First-principles data

Within r2SCAN+D3(BJ), orthorhombic cesium calcium bromide (space group Cmcm, no. 63) is found to have a theoretical smallest direct gap of 4.997 eV.

A (010)-oriented surface of monoclinic Zn5S2SeTe2 (space group Cm, no. 8) (t_film = 6.0 Å) was studied in HSE06 hybrid DFT, where its theoretical smallest direct gap equals 2.981 eV.

Within HSE06 hybrid DFT, a (110)-oriented surface of cubic MgCuP (space group F-43m, no. 216) (t_film = 4.1 Å) is found to have a theoretical smallest direct gap of 1.154 eV.

A (100)-oriented surface of tetragonal MgAc2O4 (space group I4/mmm, no. 139) (t_film = 5.9 Å) was studied in r2SCAN+D4, where its theoretical smallest direct gap equals 1.751 eV.

Within DFT (PBEsol), the (010) surface of La3ScO6 (space group Amm2) (14.0 Å film) (remark: doubtful: the cell's symmetry or starting geometry may have kept it from a lower structure) is found to have a theoretical smallest direct gap of 2.829 eV.

Within r2SCAN meta-GGA, a (110)-oriented surface of tetragonal Cd2SPo (space group I-42d, no. 122) (t_film = 4.4 Å) is found to have a theoretical smallest direct gap of 2.211 eV.

Within HSE06 hybrid DFT, monoclinic CaScAuTe3 (space group P2_1/m, no. 11) is found to have a theoretical smallest direct gap of 0.398 eV.

Within HSE06 hybrid DFT, a (11-20)-oriented surface of rhombohedral potassium hexafluorophosphate (space group R-3, no. 148) (t_film = 14.6 Å) is found to have a theoretical smallest direct gap of 9.608 eV.

trigonal RbLiPdF6 (space group P312, no. 149) was studied in HSE12s, where its theoretical smallest direct gap equals 5.349 eV.

Within r2SCAN meta-GGA, a (100)-oriented surface of tetragonal BaCuPS4 (space group I-4, no. 82) (t_film = 13.5 Å) is found to have a theoretical smallest direct gap of 2.419 eV.

A (110)-oriented surface of tetragonal ordered Ba0.25Sr0.75S (space group P4/mmm, no. 123) (t_film = 6.1 Å) was studied in HISS, where its theoretical smallest direct gap equals 3.939 eV.

The (100) surface of MgCd4O5 (space group I-4) (11.8 Å film) was studied in r2SCAN meta-GGA, where its theoretical smallest direct gap equals 0.306 eV.

Within WC, a (001)-oriented surface of orthorhombic perovskite lanthanum yttrium oxide (t_film = 11.7 Å) is found to have a theoretical smallest direct gap of 3.466 eV.

Measurements on bulk CaO (phase not stated) find a smallest direct gap of 6.88 eV (2 K, at X). A (11-20)-oriented surface of hexagonal calcium oxide (space group P6_3/mmc, no. 194) (t_film = 9.9 Å) was studied in HISS, where its theoretical smallest direct gap equals 4.293 eV.

A (010)-oriented surface of monoclinic aluminum niobate (space group C2/c, no. 15) (t_film = 10.1 Å) was studied in DFT-LDA, where its theoretical smallest direct gap equals 3.019 eV.

tetragonal lithium zinc phosphate (space group I-4, no. 82) was studied in HSE06 hybrid DFT, where its theoretical smallest direct gap equals 7.060 eV.